DFT results

When SeO2 (space group Ama2) is calculated with HSE06 hybrid DFT, the calculated Eg^dir is 5.473 eV.